DFT results

the gas-phase reaction GeCl2(NH2)2 → GeCl(NH2)2 + Cl was studied in ωB97M(2)//PBE0-D3(BJ), where its bond strength as the dissociation enthalpy at T = 298 K equals 405.1 kJ/mol. the gas-phase reaction GaMe2(OPh) → GaMe2 + OPh was studied in r2SCAN-D4//PBE0-D3(BJ) (remark: not checked against measurements), where its bond strength as the dissociation enthalpy at T = 298 K equals 322.6 kJ/mol. the gas-phase reaction VO(OiPr)3 → VO(OiPr)2 + OiPr was studied in PBE0-D3(BJ) (remark: not checked against measurements), where its bond strength as the dissociation enthalpy at T = 298 K equals 348.3 kJ/mol and its entropy change of the reaction at 298 K and 1 bar equals 240 J/(mol K). the gas-phase reaction ZrCl3(NiPr2) → ZrCl3 + NiPr2 was studied in CCSD(T)//PBE0-D3(BJ) (remark: not checked against measurements), where its bond strength as the dissociation enthalpy at T = 298 K equals 392.8 kJ/mol. the gas-phase reaction PdMe2(PMe3)2 → PdMe(PMe3)2 + Me was studied in CCSD(T)//PBE0-D3(BJ) (remark: not checked against measurements), where its bond strength as the dissociation enthalpy at T = 298 K equals 239.7 kJ/mol. Within r2SCAN-D4//PBE0-D3(BJ), the gas-phase reaction TaEtCl4 → TaCl4 + Et is found to have a bond strength as the dissociation enthalpy at T = 298 K of 200.8 kJ/mol. the gas-phase reaction BMe2(CH2Ph) → BMe2 + CH2Ph was studied in ωB97M(2)//PBE0-D3(BJ) (remark: not checked against measurements), where its bond strength as the dissociation enthalpy at T = 298 K equals 386.9 kJ/mol. Within ωB97M-V//PBE0-D3(BJ), the gas-phase reaction SnMeF3 → SnMeF2 + F is found to have a bond strength as the dissociation enthalpy at T = 298 K of 475.8 kJ/mol, a reaction free energy at 298 K and 1 bar of 432 kJ/mol, a reaction free energy at 500 K and 1 bar of 401 kJ/mol and a reaction free energy at 700 K and 1 bar of 371 kJ/mol. Within ωB97M(2)//PBE0-D3(BJ), the gas-phase reaction BCl2(NEtMe) → BCl(NEtMe) + Cl (remark: not checked against measurements) is found to have a bond strength as the dissociation enthalpy at T = 298 K of 504.7 kJ/mol. the gas-phase reaction GaCl2Br → GaClBr + Cl was studied in ωB97M-V//PBE0-D3(BJ) (remark: not checked against measurements), where its bond strength as the dissociation enthalpy at T = 298 K equals 396.1 kJ/mol, its reaction free energy at 298 K and 1 bar equals 354 kJ/mol, its reaction free energy at 500 K and 1 bar equals 326 kJ/mol and its reaction free energy at 700 K and 1 bar equals 297 kJ/mol. the gas-phase reaction InF2(OH) → InF(OH) + F was studied in ωB97M(2)//PBE0-D3(BJ) (remark: not checked against measurements), where its bond strength as the dissociation enthalpy at T = 298 K equals 435.1 kJ/mol. the gas-phase reaction SiMe3(iBu) → SiMe3 + iBu was studied in ωB97M-V//PBE0-D3(BJ), where its bond strength as the dissociation enthalpy at T = 298 K equals 378.2 kJ/mol, its reaction free energy at 298 K and 1 bar equals 321 kJ/mol, its reaction free energy at 500 K and 1 bar equals 281 kJ/mol and its reaction free energy at 700 K and 1 bar equals 241 kJ/mol.